First-principles data

r²SCAN run on ST12 germanium, +3.38% shear deformation between [110] and [001] finished: energy relative to the unstrained cell = 4.211 meV/atom, shear stress = 1.906 GPa
DFT-LDA run on calcium dioxide (Immm), under biaxial strain of -2.25% in the (100) plane finished: energy relative to the unstrained cell = 7.198 meV/atom, mean in-plane stress, positive in tension = -4.454 GPa
DFT-LDA run on beta-gallia (C2/m), +2% (001) biaxial strain, out-of-plane dimension fixed finished: energy relative to the unstrained cell = 10.46 meV/atom, mean in-plane stress, positive in tension = 7.827 GPa
GGA-PBEsol run on RbNaZnS₂ (rubidium sodium zinc sulfide) (C2/c), +5.4% shear deformation between [010] and [100] finished: energy relative to the unstrained cell = 3.020 meV/atom, shear stress = 0.713 GPa
r²SCAN run on Zn₂HfO₄ (zinc hafnium oxide) (C2/m), under biaxial strain of +1% in the (010) plane finished: energy relative to the unstrained cell = 1.910 meV/atom, mean in-plane stress, positive in tension = 2.425 GPa
r2SCAN+SOC run on LaScTa2O8 (C2), -1% biaxial strain in the (100) plane finished: energy relative to the unstrained cell = 2.366 meV/atom, mean in-plane stress, positive in tension = -3.123 GPa
MACE-MPA-0 (machine-learned potential) run on IrSb (P63/mmc), +3.6% uniaxial strain along [1-100], other dimensions held finished: energy relative to the unstrained cell = 20.64 meV/atom, uniaxial stress, positive in tension = 8.963 GPa
r²SCAN run on ordered CdS₀.₈Se₀.₂ (Cm), +4.5% [010] uniaxial strain finished: energy relative to the unstrained cell = 7.347 meV/atom, uniaxial stress, positive in tension = 2.005 GPa